DFT results

* SnSb2O6 (space group R3), R3 order with 45% unlike pairs: LDA (remark: doubtful: it includes the strain energy of another functional's geometry) total energy minus that of the R3 configuration in which 50% of pairs are unlike -4.540 meV atom⁻¹